First-principles data

Compound  Case  Method  Remark  Result
methylated a-SiO2 (SiOCH model) with 2.8 Si-CH3 and 1.4 OH per nm²  hydridodimethylaluminium adsorbed on a full inhibitor layer of (dimethylamino)trimethylsilane (bound by SiMe3(NMe2) + H* → SiC3H9* + C2H7N; 0.7 per nm²), lateral cell area: 1.45 nm²  transition-state theory on ωB97M-V//r²SCAN+rVV10  not checked against measurements; one patch of a glass that a learned potential made; the slab may have a lower form; with estimated vibrations  Arrhenius Ea for molecular desorption at 250 °C 0.86 eV; log10(k_des/s⁻¹) for molecular desorption at 150 °C 8.7; log10(k_des/s⁻¹) for molecular desorption at 250 °C 10.7; log10(k_des/s⁻¹) for molecular desorption at 350 °C 12.0
rutile SnO2(110), hydroxylated (terminal OH: 4.7 nm⁻², bridging OH: 4.7 nm⁻²)  reaction O-H* + RuCp2 → O-Ru(C5H5)* + CpH (RuCp2 = bis(cyclopentadienyl)ruthenium), lateral cell area: 1.29 nm²  HSE06-D3(BJ)//r²SCAN+rVV10  not checked against measurements; other bonds change too; sensitive to the slab's thickness  reaction energy from the separated reactants to the adsorbed products 0.72 eV; ΔE, separated reactants → separated products 1.92 eV; energy of desorption of the volatile product 1.21 eV
bare W(110) slab  reaction MoCl5 → MoCl4* + Cl* at a full inhibitor layer of octylphosphonic acid (bound by OctPO3H2 → PC8H18O3* + ½ H2; 5.4 per nm²), less one molecule per cell,, lateral cell area 1.48 nm², under 10 Pa of gas  transition-state theory on rev-vdW-DF2//r²SCAN+rVV10  not checked against measurements; an inhibitor lifts off the surface, over an unknown barrier; from a constrained structure, not a true saddle; includes a rearrangement of the surface; other bonds change too; the adsorbed precursor is ionized, so this holds only at about one per cell; the inhibitors move aside, over an unknown barrier; the reference layer relaxed to a lower form; the top may be a constrained point on the way into the layer; the top may be too high; with estimated vibrations  lg(r_net / s⁻¹) per site, competing pathways excluded, T = 250 °C -1.9; lg(r_net / s⁻¹) per site, competing pathways excluded, T = 400 °C -1.7; lg(r_net / s⁻¹) per site, competing pathways excluded, T = 550 °C -1.6
bare amorphous HfO2 substrate  reaction MoF6 → MoF5* + F*, lateral cell area 1.19 nm², under 10 Pa of gas  transition-state theory on optB88-vdW//r²SCAN+rVV10  r2SCAN+rVV10 missed its lab check on sticking probabilities; a higher saddle may lie on the way; a lower, reacted state exists; an upper limit; no saddle was found; one patch of a glass that a learned potential made  log10 of the reaction probability at 250 °C 0.0
bare TiN(100)  reaction [C4H9S]* + SiH3(NSi2H6) → NSi2H6* + [C4H9S]SiH3 at a full inhibitor layer of butanethiol (bound by BuSH → C4H9S* + ½ H2; 5.6 per nm²), less one molecule per cell,, 1.78 nm² cell  r²SCAN+rVV10  an unconfirmed saddle; other bonds change too; the reference layer relaxed to a lower form  reacting Si···S separation at the transition state 2.40 angstrom; reacting N···Ti separation at the transition state 2.54 angstrom; reacting Si···N separation at the transition state 1.90 angstrom; reacting S···Ti separation at the transition state 3.56 angstrom
bare Mo(110) slab  reaction MoO2Cl2 → MoO2Cl* + Cl* at a full inhibitor layer of (dimethylamino)dimethyl(octyl)silane (bound by SiMe2(nOct)(NMe2) → SiC12H28N* + ½ H2; 2.6 per nm²), lateral cell area: 1.54 nm²  r²SCAN+rVV10  not checked against measurements; the inhibitors move aside, over an unknown barrier; the top may be a constrained point on the way into the layer  apparent barrier (transition state vs. separated reactants) 0.22 eV
amorphous Ta2O5 with 4.7 OH·nm⁻² following the surface reaction O-H* + Mo(C6H6)2 → O-Mo(C6H6)(C6H6·H)*  reaction Mo(C6H6)(C6H6·H)* + H2 → MoH(C6H6)* + C6H6·H2, lateral cell area 1.27 nm², under 10 Pa of gas  transition-state theory on r²SCAN+rVV10  not checked against measurements; a barrierless path may exist; a higher saddle may lie on the way; a lower path may exist; an unconfirmed saddle; one patch of a glass that a learned potential made; the slab has a lower form; with estimated vibrations  log10(A / s⁻¹) for the reaction from the adsorbed state at 250 °C 11.5
native cobalt oxide, modelled as wurtzite CoO(0001) with 5.7 bridging OH/nm²  H2O adsorbed on a full inhibitor layer of butylphosphonic acid (bound by BuPO3H2 → PC4H10O3* + H*; 2.8 per nm²), lateral cell area 1.40 nm², under 10 Pa of gas  transition-state theory on rev-vdW-DF2//r²SCAN+rVV10  r2SCAN+rVV10 missed its lab check on layers' densities and losses; includes a rearrangement of the surface; this method nearly closes the oxide's gap  log10 of the equilibrium fractional coverage of the molecular (non-dissociated) precursor state at 250 °C, ignoring its reactions -7.9
bare Cu(111) slab  reaction C5H9O2* → C5H9O* + O* at a full inhibitor layer of pivalic acid (bound by tBuCOOH → C5H9O2* + ½ H2; 3.4 per nm²), lateral cell area: 1.48 nm²  r²SCAN+rVV10  this method missed its lab check on layers' densities and losses; other bonds change too; the products may lie far above their lowest places  reaction energy to the adsorbed products 1.45 eV
amorphous Si3N4 with 4.3 NH2 and 4.3 NH per nm², carrying the product of N-H* + Ru(acac)2(CO)2 → N-Ru(acac)(CO)2* + Hacac  H2 adsorbed, lateral cell area: 2.33 nm²  r²SCAN+rVV10  one patch of a glass that a learned potential made; the precursor's own reaction is doubtful; the slab has a lower form  nearest-neighbour distance from the molecule's H to surface Ru 1.82 angstrom; maximum H–H bond elongation in the adsorbed molecule relative to the free molecule 10 %; adsorbate net charge from Bader analysis 0.03 e
amorphous Si2N2O surface terminated with 1.7 NH2, 3.4 OH and 3.4 NH groups per nm²  reaction N-H* + Hf(OtBu)4 → N-Hf(OtBu)3* + tBuOH (Hf(OtBu)4 = tetrakis(tert-butoxo)hafnium), lateral cell area 1.18 nm², under 10 Pa of gas  transition-state theory on optB88-vdW//r²SCAN+rVV10  r2SCAN+rVV10 missed its lab check on sticking probabilities; a lower, reacted state exists; crowded by its periodic images; its edge-sharing tetrahedra may be unusually reactive; one patch of a glass that a learned potential made; the slab has a lower form; with estimated vibrations  log10 of the first-order rate constant for reaction of the adsorbed species, in s⁻¹, at 250 °C 7.1
bare Ru(0001) slab  reaction Ni(dmap)2 → Ni(dmap)* + dmap* (Ni(dmap)2 = bis(1-dimethylamino-2-propoxo)nickel), lateral cell area 1.57 nm², under 10 Pa of gas  transition-state theory on optB88-vdW//r²SCAN+rVV10  r2SCAN+rVV10 missed its lab check on sticking probabilities; the adsorbed molecule has a nearly broken bond; the saddle may be that of another motion  lg(r_net / s⁻¹) per site, competing pathways excluded, T = 150 °C 4.2; lg(r_net / s⁻¹) per site, competing pathways excluded, T = 250 °C 4.2; lg(r_net / s⁻¹) per site, competing pathways excluded, T = 350 °C 4.1; lg(r_net / s⁻¹) per site, competing pathways excluded, T = 450 °C 4.1
bare Ir(111) slab  reaction MoO2Cl2 → MoO2Cl* + Cl* at a full inhibitor layer of butanethiol (bound by BuSH → C4H9S* + ½ H2; 5.7 per nm²), less one molecule per cell,, lateral cell area 1.59 nm², under 10 Pa of gas  transition-state theory on rev-vdW-DF2//r²SCAN+rVV10  not checked against measurements; from a constrained structure, not a true saddle; the top may be a constrained point on the way into the layer; with estimated vibrations  log10 of the back-reaction rate constant in s⁻¹ at 400 °C 3.2
a-Al2O3 (7.2 OH/nm²) bearing O-Ru(C6H6)(chd·H)* formed by O-H* + Ru(C6H6)(chd) → O-Ru(C6H6)(chd·H)*  reaction Ru(C6H6)(chd·H)* + H2 → Ru(chd·H)(H2)* + C6H6 (with the co-reactant's H-H bond parted), lateral cell area 1.11 nm², under 10 Pa of gas  transition-state theory on HSE06-D3(BJ)//r²SCAN+rVV10  not checked against measurements; a higher saddle may lie on the way; a lower path may exist; one patch of a glass that a learned potential made; the slab has a lower form; with estimated vibrations  Arrhenius parameter Ea for the rate constant from the adsorbed state at 250 °C 1.01 eV; log10 of the first-order rate constant for reaction of the adsorbed species, in s⁻¹, at 250 °C 2.4; log10 of the reaction probability at 250 °C -10.3
bare Co(0001) slab  reaction Ru(acac)2(CO)2 → Ru(acac)(CO)2* + acac* (Ru(acac)2(CO)2 = bis(acetylacetonato)dicarbonylruthenium), lateral cell area: 1.47 nm²  rev-vdW-DF2//r²SCAN+rVV10  not checked against measurements  reaction energy from the separated reactants to the adsorbed products, with the surface annealed -2.49 eV
bare cubic-phase TaN(100) with a distortion  reaction Ta(NMe2)5 → Ta(NMe2)4* + NMe2* (Ta(NMe2)5 = pentakis(dimethylamido)tantalum) at a full inhibitor layer of acetic acid (bound by AcOH → C2H3O2* + ½ H2; 5.2 per nm²), less one molecule per cell,, lateral cell area: 1.54 nm²  optB88-vdW//r²SCAN+rVV10  not checked against measurements; a product has no bond to the surface, and might desorb; its electronic state is in doubt; the ideal slab's distortion is peculiar to this cell  reaction energy from the separated reactants to the adsorbed products -0.95 eV
W native oxide, modeled as a-WO3 with 4.1 OH/nm²  reaction O-H* + HfCl4 → O-HfCl3* + HCl at a full inhibitor layer of butylphosphonic acid (bound by BuPO3H2 + OH* → PC4H10O3* + H2O; 1.4 per nm²), lateral cell area 1.46 nm², under 10 Pa of gas  transition-state theory on optB88-vdW//r²SCAN+rVV10  not checked against measurements; one patch of a glass that a learned potential made; with estimated vibrations  log10 of the first-order rate constant for reaction of the adsorbed species, in s⁻¹, at 250 °C 5.9
H-terminated Si0.5Ge0.5(100)-(2×1) (one H per dimer atom)  reaction Ge-H* + B2H6 → Ge-B2H5* + H2, lateral cell area 1.22 nm², under 10 Pa of gas  transition-state theory on ωB97M-V//r²SCAN+rVV10  r2SCAN+rVV10 missed its lab check on sticking probabilities; one random arrangement of the alloy; other bonds change too  lg(r_net / s⁻¹) per site, competing pathways excluded, T = 150 °C -12.4; lg(r_net / s⁻¹) per site, competing pathways excluded, T = 250 °C -9.6; lg(r_net / s⁻¹) per site, competing pathways excluded, T = 350 °C -7.7; lg(r_net / s⁻¹) per site, competing pathways excluded, T = 450 °C -6.3
OH-terminated amorphous WO3 (4.1 groups/nm², a model for natively oxidized W) compared to OH-terminated amorphous SiO2 (4.1 groups/nm²)  initial uptake of tricarbonyl(1,3-cyclohexadiene)ruthenium with no inhibitor, precursor partial pressure 10 Pa  transition-state theory on r²SCAN+rVV10 (no better than guessing on published processes)  this method missed its lab check on sticking probabilities; first steps on ideal surfaces, not a film's selectivity; one patch of a glass that a learned potential made; the limits are for a further step that takes 1 s or no time; the slab has a lower form; this approach missed its lab check on selectivity; uptake on SiO2 may be too low; uptake on oxidised W may be too high  lower bound on log₁₀(r_W,ox/r_SiO2) for oxidized W at 150 °C -5.7; lower bound on log₁₀(r_W,ox/r_SiO2) for oxidized W at 250 °C -7.2; lower bound on log₁₀(r_W,ox/r_SiO2) for oxidized W at 350 °C -7.2; upper bound of the log10 uptake-rate ratio of oxidised W to SiO2 at 150 °C 6.0; upper bound of the log10 uptake-rate ratio of oxidised W to SiO2 at 250 °C 7.1; upper bound of the log10 uptake-rate ratio of oxidised W to SiO2 at 350 °C 5.7
bare NiSi(010), in the setting Pnma, whose b is the shortest axis  reaction Hf(NMe2)4 → C8H23HfN4* + H* (by C-H scission; Hf(NMe2)4 = tetrakis(dimethylamido)hafnium) at a full inhibitor layer of butanethiol (bound by BuSH → C4H9S* + H*; 4.4 per nm²), less one molecule per cell,, 1.13 nm² cell  optB88-vdW//r²SCAN+rVV10  not checked against measurements; crowded by its periodic images; the inhibitors move aside, over an unknown barrier; the reference layer relaxed to a lower form; the slab has a lower form  Ea from the adsorbed state 1.87 eV
amorphous MoO3 with 4.1 OH per nm² (a model of molybdenum's native oxide)  reaction RuCp2 → Ru(C5H5)* + C5H5* (RuCp2 = bis(cyclopentadienyl)ruthenium), 1.46 nm² cell  r²SCAN+rVV10  one patch of a glass that a learned potential made  length of the new Ru-O bond in the product 2.03 angstrom; length of the new C-Mo bond in the product 2.29 angstrom
Ge(100) (2×1) reconstructed surface with every dimer atom capped by one H  reaction Ge-H* + SnCl4 → Ge-SnCl3* + HCl, lateral cell area: 1.28 nm²  HSE06-D3(BJ)//r²SCAN+rVV10  not checked against measurements  reaction energy from the separated reactants to the adsorbed products -1.07 eV; energy of desorption of the volatile product 0.22 eV